When Hf0.5Zr0.5O2 in the tetragonal P42/nmc structure with Mn replacing 6.25% of the cations, charge-balanced by vacancies on 3.12% of the O sites (fully relaxed Hf15Zr15Mn2O62 supercell, one special quasi-random structure) is calculated with r2SCAN (remark: not checked against measurements), the average ion-clamped dielectric constant ε∞ is 4.86. When Ce-doped polar orthorhombic (Pca2_1) ZrO2 with Ce on 6.25% of cation sites, the dopants filling adjacent cation planes normal to the polar phase's c axis in turn (relaxed lattice, Zr30Ce2O64 simulation cell) is calculated with LDA (remark: not checked against measurements), the average ion-clamped dielectric constant ε∞ is 5.65.